Computed values

PBEsol+D3 predicts that B6P (R-3m) has an electron band mass of 0.37 mₑ.
PBEsol gives a neutral Zn vacancy (site 2 of 3) in Mg2Zn5Te7 (Imm2) (28-atom cell) (remark: doubtful) a net spin magnetic moment per cell of 0.450 μ_B and a largest atomic spin magnetic moment of 0.087 μ_B.
SevenNet-0 (machine-learned potential) predicts that Ca2Co3O8 (C2/m) has a volume per atom of 11.4 Å3/atom.
optB88-vdW gives a neutral S monovacancy (V_S) in Cd3ZnSSe3 (Pm) (32-atom cell, from the pure elements) (remark: doubtful: it includes the strain energy of another functional's geometry) a formation energy E_f of 2.69 eV.
PBEsol predicts that Ir27AuRh4 (Cmmm) has a DOS near E_F (about ±0.4 eV) of 0.985 states/eV per atom.
HSE06 gives the Ga2GeS(110) surface (I-42d) (4.0 Å film) a calculated lowest direct bandgap of 2.212 eV.
r²SCAN+rVV10 gives La4Ti3O12 (R-3) (remark: doubtful: it includes the strain energy of another functional's geometry) an E_form of -3.76 eV atom⁻¹.
PBEsol gives a Cu-on-Fe substitution (Cu_Fe) (site 2 of 5) in Fe7CoB4 (Amm2) (1 in 21) a ΔE_sub of 1.11 eV.
LDA gives a Ca-on-In substitution (Ca_In) in chalcopyrite CuInSe2 (1 in 8) a calculated highest occupied to lowest unoccupied eigenvalue gap of 0.000 eV.
PET-OMat-S+D3(BJ) (machine-learned potential) gives the InGaAl3Sb5(010) surface (Cm) (4.4 Å film) a surface energy γ of 0.60 J/m^2.
r2SCAN predicts that a Li-on-Ni substitution (Li_Ni) in PtNi3 (P6_3/mmc) (1 in 18) has a DOS near E_F (about ±0.4 eV) of 1.068 states/eV per atom, a spin polarization ratio near the Fermi energy of -70.12 %, a net spin magnetic moment per cell of 15.96 μ_B and a largest atomic spin magnetic moment of 0.899 μ_B.
HSE06 gives a neutral Cr-on-Ni antisite in Cr2NiB2 (P4/mbm) (40-atom cell) a DOS near E_F (about ±0.4 eV) of 0.434 states/eV per atom.
LDA gives the (10-10) surface of Zr2Sn (P63/mmc) (8.7 Å film) a calculated bandgap energy of 0.00 eV.
AM05 gives A15 Nb3Al (Pm-3n) a DOS near E_F (about ±0.4 eV) of 1.284 states/eV per atom.
PBEsol gives the Hg2InSe(010) surface (C2/m) (10.2 Å film) a mean NN distance of 2.780 Å, a slab thickness between the outermost nuclei of 8.609 Å and a minimum atomic pair distance r_min of 2.539 Å.
HSE06 gives the VZnGa2(100) surface (I-4m2) (7.3 Å film) (remark: doubtful: the cells may be in different spin or electronic states, so their differences needn't come from the stated change) an electron work function of 4.25 eV.
LDA predicts that the Cd4ZnSeTe4(010) surface (Cm) (4.5 Å film) has an E_vac − E_CBM of 3.51 eV.
HISS+SOC gives the (110) surface of TiPtAu (I4mm) (7.1 Å film) an electron work function of 4.91 eV.
r2SCAN predicts that the Ba2SrGa(110) surface (P4/mmm) (5.8 Å film) has an electron work function of 2.48 eV.
r2SCAN gives the Ir3RhIn4(100) surface (I4/mmm) (4.6 Å film) a mean NN distance of 2.769 Å, a slab thickness between the outermost nuclei of 2.747 Å and a minimum atomic pair distance r_min of 2.753 Å.
PBEsol predicts that Al substituting for Mn in L12 MnPt3 (Pm-3m) (1 in 8) has a ΔE_sub of -1.55 eV.
r2SCAN predicts that a slab model of the (11-20) surface of Mg2YAs2 (about 11 Å thick (on the ordered crystal's own axes), with Al for the outermost Mg) has a DOS near E_F (about ±0.2 eV) of 0.221 states/eV per atom.
optB88-vdW gives a Co-on-Cu substitution (Co_Cu) in Cu2NiAsS4 (I-42m) (1 in 8) a DOS near E_F (about ±0.4 eV) of 0.569 states/eV per atom.
HSE12s predicts that the K2NaScF6(100) surface (I4/m) (11.9 Å film) has an E_vac − E_CBM of 1.38 eV.